Calculated properties

Compound & Space group & Theory & Result \\
\hline
CsBiCd2Br8 & C2/m & r2SCAN+rVV10 & Bader partial charge averaged over Cs sites 0.88 e; Bader partial charge averaged over Bi sites 1.53 e; Bader partial charge averaged over Cd sites 1.03 e; Bader partial charge averaged over Br sites -0.56 e \\
Au$_5$Ca$_4$Si$_3$ & Cm & DFT (r2SCAN) & Bader partial charge averaged over Ca sites 1.42 e; Bader partial charge averaged over Au sites -1.09 e; Bader partial charge averaged over Si sites -0.09 e \\
Ir$_4$RuNb$_5$ & P4/mmm & DFT (r2SCAN) & Bader partial charge averaged over Nb sites 1.19 e; Bader partial charge averaged over Ru sites -1.03 e; Bader partial charge averaged over Ir sites -1.23 e \\
ZrNiAl-type AlPdGd & - & DFT (r2SCAN) & Bader partial charge averaged over Gd sites 1.48 e; Bader partial charge averaged over Pd sites -2.19 e; Bader partial charge averaged over Al sites 0.71 e \\
Al$_2$Cu$_3$PdTi$_2$ & P$\bar{4}$m2 & DFT (r2SCAN) & Bader partial charge averaged over Ti sites 1.39 e; Bader partial charge averaged over Pd sites -1.92 e; Bader partial charge averaged over Cu sites -1.17 e; Bader partial charge averaged over Al sites 1.32 e \\
SrLiCsCl$_4$ & P2$_1$/m & r2SCAN+rVV10 & Bader partial charge averaged over Cs sites 0.88 e; Bader partial charge averaged over Li sites 0.89 e; Bader partial charge averaged over Sr sites 1.64 e; Bader partial charge averaged over Cl sites -0.85 e \\
Nb10C7 & C2/m & DFT (r2SCAN) & Bader partial charge averaged over Nb sites 1.34 e; Bader partial charge averaged over C sites -1.92 e \\
AgBrCl$_6$ & P$\bar{1}$ & r2SCAN+rVV10 & Bader partial charge averaged over Ag sites 0.69 e; Bader partial charge averaged over Br sites 0.66 e; Bader partial charge averaged over Cl sites -0.23 e \\